{"formula": "V2GaC", "sg": "P63/mmc", "case": "Sb substituting for Ga, 1 in 8", "xc": "r²SCAN", "density of states within about 0.4 eV of the Fermi level [states/eV per atom]": 0.594}
{"formula": "trigonal Y3RhPd2Sn3", "sg": "P31m", "case": "substitutional Bi impurity at the Sn site (Bi_Sn), 1 out of 9", "xc": "r2SCAN+SOC", "density of states within about 0.4 eV of the Fermi level [states/eV per atom]": 0.440}